| formula | symmetry | system | functional | remark | result | experimental value |
|---|---|---|---|---|---|---|
| ordered Mg$_{0.5}$Cd$_{0.5}$S$_{0.75}$Se$_{0.25}$ | Cm | - | r2SCAN+D3(BJ) | - | conduction-band effective mass 0.22 mₑ | - |
| TiSiC2 | R3m | at 6 GPa | GLLB-SC | - | calculated minimum direct band gap 2.505 eV | - |
| LaZrGe | P4/nmm | - | PBEsol | - | wavenumber of the lowest-lying optical phonon at the Brillouin zone centre (negative if imaginary) 66.17 cm^-1 | - |
| RbCaH$_2$F | P4/mmm | - | r2SCAN | without LO-TO splitting | highest Γ-point phonon frequency 1148 cm^-1 | - |
| ordered Hg$_{0.4}$Cd$_{0.6}$S$_{0.8}$Se$_{0.2}$ | R3m | - | r2SCAN | doubtful: the gap is so narrow that the bands may be inverted | conduction-band effective mass 0.06 mₑ | - |
| Zn$_2$Si | Immm | - | r2SCAN | doubtful: two programs disagree under PBEsol | average nearest-neighbor distance 2.565 Å; lattice parameter along the a axis 2.565 Å; cell length b 3.804 Å; cell parameter along the c axis 9.200 Å; average distance from the Zn site to its 12 nearest neighbors 2.776 Å | - |
| OsTlOCl$_4$ | C2/m | - | HISS | - | calculated band gap 0.00 eV | - |
| ordered Hf$_{0.5}$Ti$_{0.5}$S$_2$ | Imma | - | PET-OMAD-S (machine-learned potential) | - | Debye temperature from elastic constants 296.4 K | - |
| ordered Ga$_{0.75}$Al$_{0.25}$As$_{0.25}$Sb$_{0.25}$P$_{0.5}$ | Pmm2 | - | HSE06 | - | maximum phonon frequency at Γ (simulation cell) 406.7 cm^-1; ΔH$_{mix}$ relative to Ga$_3$AlAsSb$_3$ (Pmm2) and Ga$_3$AlAsP$_3$ (Pmm2) 30.20 meV per atom | - |
| Cu2CdSnS2Se2 | C2 | -0.75% biaxial strain in the (001) plane | LDA | - | average volume per atom 21.6 Å³ per atom | - |
| Ca$_2$AuP | Fm-3m | - | HSE06 | - | calculated band gap 0.64 eV | - |
| LaOs$_2$Al$_2$B | P4/mmm | - | optB88-vdW | - | average volume per atom 17.0 Å³ per atom | - |
| ordered ZrPtGe$_{0.5}$Si$_{0.5}$ | R3m | - | r2SCAN | - | wavenumber of the lowest-lying optical phonon at the Brillouin zone centre (negative if imaginary) 83.01 cm^-1; relative permittivity ε$_r$ (electronic contribution, averaged over directions) 15.29; isotropically averaged refractive index n(λ → ∞) 3.910 | - |
| ordered Cd$_{1.5}$Hg$_{0.5}$BeTe$_3$ | P3m1 | - | r2SCAN | - | harmonic average of the effective mass of holes over crystal directions 0.241 mₑ | - |
| NaIn$_3$P$_2$Te$_2$ | P-4m2 | -3% biaxial strain parallel to (001) | LDA | - | strain energy per atom 11.24 meV per atom; mean biaxial stress (tension positive) -2.068 GPa | - |
| K2HfBr6 | C2/m | on the lattice of Tl2HfBr6 | r2SCAN | - | relative permittivity ε$_r$ (electronic contribution, averaged over directions) 3.165; isotropically averaged refractive index n(λ → ∞) 1.779 | - |
| V$_3$Al | Pm-3n | - | LDA | doubtful | average volume per atom 13.0 Å³ per atom | - |
| ZnZr$_3$Ti$_2$ | P4/mmm | - | HSE06 | - | DOS within ~0.2 eV of E$_F$ 0.959 states/eV per atom | - |
| GaAl$_2$PAs$_2$ | I-4m2 | - | PBEsol | - | static dielectric constant κ 12.4 | - |
| ordered Si$_{0.75}$Ge$_{0.25}$O$_2$ | Pmmm | - | BEEF-vdW | - | E$_{form}$ -2.34 eV atom⁻¹ | - |
| Cs$_2$H$_2$SSe | Pm | - | r2SCAN | - | E$_{form}$ -0.89 eV atom⁻¹ | - |
| HfCoNiSi$_2$ | I-4m2 | - | GAM | - | DOS within ~0.2 eV of E$_F$ 0.598 states/eV per atom; DOS spin polarization near E$_F$ 5.81 %; shear modulus (VRH average) 116.4 GPa; Hill-averaged Young's modulus 295.3 GPa; elastic constant C$_{11}$ 281.0 GPa; elastic constant C$_{12}$ 159.8 GPa | - |
| LaCo$_2$Si$_2$ | I4/mmm | lattice parameters set to LaOs$_2$Si$_2$ values | HSE06 | - | net magnetization 0.65 μB/atom | - |
| KRbLaYTe$_2$S$_2$ | P2/m | - | HSE06 | doubtful: the cell and its end members may not have kept one structure | ΔH$_{mix}$ relative to KRbLaYTe$_4$ (P2/m) and KRbLaYS$_4$ (P2/m) 40.33 meV per atom | - |
| L12 Au$_3$Cu | - | -2% biaxial strain parallel to (110) | SCAN | - | calculated band gap 0.00 eV | unstrained Au3Cu (ordered L1_2, Pm-3m): band gap = 0 eV (metallic, no gap) |
| BeGaAlTe$_4$ | I-4 | -0.8% biaxial strain parallel to (001) | PET-MAD-S 1.6+D3(BJ) (machine-learned potential) | - | strain energy per atom 0.770 meV per atom; mean biaxial stress (tension positive) -0.555 GPa | - |
| TaZnBi | I4/mmm | - | PET-OMat-S (machine-learned potential) | - | average volume per atom 21.3 Å³ per atom | - |
| Ru$_2$Pt$_3$Ag | P4/mmm | - | HSE06 | - | compression modulus 236 GPa | - |
| V3In | Pm-3n | on the lattice of Ta3In | HSE12s | - | calculated band gap 0.00 eV | unstrained V3In (phase not stated): band gap = 0 eV (a metal, no gap) |
| LaZnPO | R-3m | -4.5% [11-20] uniaxial strain | r2SCAN+D3(BJ) | - | strain energy per atom 18.43 meV per atom; uniaxial normal stress (compression negative) -7.200 GPa | - |
| niobium disilicide | Cmcm | - | PBEsol+DMFT | - | max. long-lived d moment (PM state) 0.089 μB; instantaneous d-shell moment (maximum over sites) 1.704 μB; quasiparticle mass enhancement 1.061 | - |
| Ti$_3$Ta$_2$NbW$_3$Al$_3$ | Imm2 | - | SevenNet-0 (machine-learned potential) | - | polycrystalline shear wave velocity 1.298 km s⁻¹; Debye temperature from elastic constants 172.9 K | - |